DFT results

NbAgCo4 (space group F-43m); HSE06 (remark: doubtful); volume per atom: 13.8 Å³ per atom
monoclinic ordered In0.25Al0.75P (space group Cm); HSE06; calculated bandgap energy: 2.16 eV
tetragonal Co-Ni-Pt-Ga compound Co4NiPtGa6 (space group I4/mmm), at a pressure of 15 GPa; PET-OMat-S (machine-learned potential); frequency of the lowest Γ-point optical mode (negative values denote imaginary frequencies): 80.87 cm⁻¹
tetragonal BaMn2PAs (space group I4mm); SevenNet-0 (machine-learned potential); shear modulus (VRH average): 30.35 GPa; VRH-averaged elastic modulus E: 77.53 GPa; elastic stiffness c11: 106.7 GPa; elastic stiffness c12: 27.54 GPa; elastic stiffness c13: 44.23 GPa; elastic stiffness c33: 78.24 GPa
monoclinic ordered In0.5Ga0.25Al0.25Te (space group C2); evGW0@r²SCAN; calculated bandgap energy: 1.37 eV
CaRh3Ga2 (space group P6/mmm); GGA-PBEsol; E_form: -0.63 eV per atom
monoclinic CsLiSnBr4Cl2 (space group C2); GGA-PBEsol; shear modulus (VRH average): 4.67 GPa; VRH-averaged elastic modulus E: 12.40 GPa; largest normal-mode wavenumber at the simulation cell's Brillouin-zone center: 290.8 cm⁻¹; formation energy referenced to the P312 phases of CsLiSnCl6 and CsLiSnBr6: -0.184 meV/atom; ν_VRH: 0.328; longitudinal wave velocity of the polycrystalline aggregate: 2.303 km/s
hexagonal Ta3ZrC4 (tantalum zirconium carbide) (space group P-6m2); rSCAN; calculated bandgap energy: 0.00 eV
hexagonal Zr-Ru-In compound Zr6RuIn2 (space group P-62m); WC; electronic DOS in a window of about ±0.2 eV centered on the Fermi energy: 1.217 states/eV per atom
rhombohedral KLaAg2I6 (potassium lanthanum silver iodide) (space group R3); r²SCAN; D_calc: 4.814 g/cm³; mean NN distance: 3.133 Å; a-axis length: 7.974 Å; lattice constant c: 21.70 Å; mean bond length between the Ag site and its 6 nearest neighbours: 3.096 Å
orthorhombic La2Co3AgSi4 (lanthanum cobalt silver silicide) (space group C222); SevenNet-0 (machine-learned potential); volume per atom: 17.1 Å³ per atom
monoclinic Ir-Ni compound Ir3Ni2 (space group C2/m); r²SCAN; frequency of the lowest Γ-point optical mode (negative values denote imaginary frequencies): 131.9 cm⁻¹
monoclinic Sr2ThLi2S5 (strontium thorium lithium sulfide) (space group C2/m); GGA-PBEsol; frequency of the lowest Γ-point optical mode (negative values denote imaginary frequencies): 68.98 cm⁻¹; average high-frequency dielectric constant: 5.558; n_avg (long-wavelength limit, mean over directions): 2.357
rhombohedral MgCN2 (space group R-3m); r²SCAN+rVV10; volume per atom: 7.2 Å³ per atom
1T-HfSe2, ε_[1-100] = +0.8%, uniaxial; rVV10; strain energy per atom: 0.532 meV/atom; uniaxial stress (tension positive): 0.828 GPa
tetragonal Ba4AsBiO (space group I4mm); HISS; compression modulus: 37 GPa
Cu3Ni (space group R-3m); TM (remark: doubtful: it includes the strain energy of another functional's geometry); E_form: 0.06 eV per atom
SrZn2O3 (space group Immm); GGA-PBEsol; shear modulus (VRH average): 57.91 GPa; VRH-averaged elastic modulus E: 151.3 GPa; ν_VRH: 0.307; longitudinal wave velocity of the polycrystalline aggregate: 5.878 km/s; speed of sound (shear waves, polycrystal): 3.105 km/s
tetragonal YLuVAsO8 (space group I-4m2); r²SCAN; harmonic average of the effective mass of holes over crystal directions: 4.118 m0; largest normal-mode wavenumber at the simulation cell's Brillouin-zone center: 922.2 cm⁻¹; formation energy referenced to the I-4m2 phases of Y2VAsO8 and Lu2VAsO8: 6.897 meV/atom
CoNiCuGa2 (space group P3m1); RPA@r²SCAN; E_form: -0.13 eV per atom
rhombohedral NaLuBi2O6 (sodium lutetium bismuth oxide) (space group R3); HSE06; calculated bandgap energy: 1.86 eV
monoclinic ordered AcLuTe2.5S0.5 (space group Cm), biaxially strained by -0.8% in the (010) plane; PET-MAD-S 1.6 (machine-learned potential); strain energy per atom: 1.376 meV/atom; avg. in-plane stress (+ = tension): -0.826 GPa
tetragonal BeAg2SiS4 (space group I-42m); LDA; volume per atom: 18.1 Å³ per atom
monoclinic PbGeSTe (space group Cm); r²SCAN0; calculated minimum vertical band gap: 1.477 eV
InPO4 (space group I41/amd); GGA-PBEsol; harmonic average of the effective mass of holes over crystal directions: 3.809 m0; shear modulus (VRH average): 62.04 GPa; VRH-averaged elastic modulus E: 163.6 GPa; elastic stiffness c11: 237.5 GPa; elastic stiffness c12: 39.74 GPa; elastic stiffness c13: 126.5 GPa
tetragonal V-Au-Ga compound VAuGa2 (space group P4/mmm); r²SCAN; electronic DOS in a window of about ±0.2 eV centered on the Fermi energy: 0.386 states/eV per atom; Fermi-surface average of vF: 4.126 10⁵ m/s; direction-averaged ωp: 3.964 eV; in-plane Drude plasma frequency: 4.182 eV; intraband plasma frequency ωp (E ∥ c): 3.488 eV; ρ0λ averaged over transport directions: 17.25 10⁻¹⁶ Ω m²
In4P3As (space group P3m1); GGA-PBEsol; frequency of the lowest Γ-point optical mode (negative values denote imaginary frequencies): 37.74 cm⁻¹; average κL at 300 K: 29.51 W/m-K; κL perpendicular to c at 300 K: 30.54 W/m-K; lattice thermal conductivity parallel to c (300 K): 27.46 W/m-K; mean phonon thermal conductivity κph at 300 K, excluding phonon-isotope scattering: 29.62 W/m-K
Y2PtCuAl4 (space group Amm2); optB86b-vdW (remark: doubtful: it includes the strain energy of another functional's geometry); E_form: -0.75 eV per atom
tetragonal LaMn2AlGaC (space group P4mm); r²SCAN; D_calc: 6.095 g/cm³; mean NN distance: 2.368 Å; mean separation ⟨d⟩ between aluminum and its 4 closest neighbors: 2.586 Å; mean separation ⟨d⟩ between gallium and its 4 closest neighbors: 2.574 Å
Sn2Ge2Se3Te (space group Pm), +4.5% uniaxial strain along [010], other dimensions held; r²SCAN; calculated bandgap energy: 0.85 eV
tetragonal Ti-Pd-Zn compound TiPd2Zn (space group I4/mmm); PBEsol+DMFT; long-time d-shell moment in the paramagnet (maximum over sites): 0.233 μB; max. d-shell μ_inst: 1.658 μB; QP mass enhancement: 1.208
Zn2SSe (space group P3m1), -0.5% biaxial strain in the (0001) plane; r²SCAN; perpendicular strain ε⊥ along the (0001) normal: 0.269 %